First-principles data

Crystal  Symmetry  Case  Functional  Remark  Result
wurtzite GaN  P63mc  B on Ga's site next to Be on Ga's site, net spin 1 μB at charge 0 and 0 μB at charge -1  DD-r2SCAN  the pair isn't bound at some charges; such barriers missed their lab check, and real ones can be far lower  classical electron-capture energy barrier from the crossing of the configuration-coordinate curves, initial charge 0 1.06 eV
α-quartz SiO2  P3221  Hf on Si's site next to interstitial F, net spin 1 μB at charge 0 and 0 μB at charge -1, in a metastable form at charge -1  r2SCAN meta-GGA  from an extrapolated curve; such barriers missed their lab check, and real ones can be far lower  height of the crossing point above the initial-state minimum in the configuration coordinate diagram, hole capture at q = -1 0.02 eV; Marcus-theory energy barrier to hole capture, initial charge -1 0.00 eV
4H-carborundum  -  As-for-Si substitution next to a P-for-C substitution (As_Si–P_C), at the h site of C and the k site of Si, spin moment 1 μB in charge state +1 and 0 μB in charge state 0  HSE06 hybrid DFT  one charge is never the lowest (negative U); the same atoms are lower as another defect; from an extrapolated curve; such barriers missed their lab check, and real ones can be far lower  classical electron-capture energy barrier from the crossing of the configuration-coordinate curves, initial charge +1 0.01 eV
diamond cubic Si  Fd-3m  interstitial Si, net spin 1 μB at charge +1 and 0 μB at charge 0, in a metastable form at charge 0  HISS  one charge is never the lowest (negative U); one vibration describes it poorly; from an extrapolated curve; such barriers missed their lab check, and real ones can be far lower  classical electron-capture energy barrier from the crossing of the configuration-coordinate curves, initial charge +1 0.18 eV; height of the crossing point above the initial-state minimum in the configuration coordinate diagram, hole capture at q = 0 0.14 eV
ordered Hf0.5Zr0.5O2  Pc, monoclinic  Sc-for-Hf substitution next to a vacancy on the O sublattice (Sc_Hf–V_O), O site, 2 Hf + 1 Zr neighbours at a mean 2.11 Å, net moment 1 μB at charge +2 and 0 μB at charge +1  r2SCAN meta-GGA  one charge would lose its carrier to a band; the host also self-traps holes; from an extrapolated curve; such barriers missed their lab check, and real ones can be far lower  height of the crossing point above the initial-state minimum in the configuration coordinate diagram, hole capture at q = +1 0.35 eV; Marcus-theory energy barrier to hole capture, initial charge +1 0.36 eV
anatase (titania)  -  Cu-for-Ti substitution (Cu_Ti), total spin moment of 5 μB in the +2 charge state and 4 μB in the +1 charge state  DD-r2SCAN  the same atoms are lower as another defect; from an extrapolated curve; such barriers missed their lab check, and real ones can be far lower  classical electron-capture energy barrier from the crossing of the configuration-coordinate curves, initial charge +2 1.39 eV; nonradiative electron capture barrier in the Marcus approximation, charge state +2 before capture 0.93 eV
baddeleyite-type hafnium dioxide  -  In-for-Hf substitution next to interstitial H (In_Hf–H_i), total magnetization (μB): 1 for q = -1, 0 for q = -2, metastable minimum for q = -1  DD-r2SCAN  one charge is never the lowest (negative U); the pair isn't bound at some charges; such barriers missed their lab check, and real ones can be far lower  classical electron-capture energy barrier from the crossing of the configuration-coordinate curves, initial charge -1 0.12 eV; nonradiative electron capture barrier in the Marcus approximation, charge state -1 before capture 0.17 eV
indium gallium zinc oxide  P2/m, monoclinic  N-for-O substitution next to a Sn-for-Ga substitution (N_O–Sn_Ga), ordered cations, at the O site with nearest neighbours 2 Ga + 2 Zn (d_avg = 2.03 Å), spin moment 1 μB in the +3 charge state and 0 μB in the +2 charge state  HISS  one charge is never the lowest (negative U); the pair isn't bound at some charges; such barriers missed their lab check, and real ones can be far lower  classical electron-capture energy barrier from the crossing of the configuration-coordinate curves, initial charge +3 0.28 eV; nonradiative electron capture barrier in the Marcus approximation, charge state +3 before capture 0.31 eV; height of the crossing point above the initial-state minimum in the configuration coordinate diagram, hole capture at q = +2 0.01 eV; Marcus-theory energy barrier to hole capture, initial charge +2 0.01 eV
monoclinic gallia  -  N-for-O substitution next to a vacancy on the Ga sublattice (N_O–V_Ga), mean bond lengths 1.84 Å to the 4 O neighbours of the Ga site and 1.87 Å to the 3 Ga neighbours of the O site, net magnetization 2 μB at charge 0 and 1 μB at charge -1  r2SCAN meta-GGA  one charge is never the lowest (negative U); such barriers missed their lab check, and real ones can be far lower  classical electron-capture energy barrier from the crossing of the configuration-coordinate curves, initial charge 0 0.05 eV; nonradiative electron capture barrier in the Marcus approximation, charge state 0 before capture 0.03 eV
monoclinic zirconium oxide  P2_1/c, monoclinic  Ti-for-Zr substitution (Ti_Zr), total spin moment of 0 μB in the 0 charge state and 1 μB in the -1 charge state  DD-r2SCAN  such barriers missed their lab check, and real ones can be far lower  classical electron-capture energy barrier from the crossing of the configuration-coordinate curves, initial charge 0 0.20 eV; nonradiative electron capture barrier in the Marcus approximation, charge state 0 before capture 0.21 eV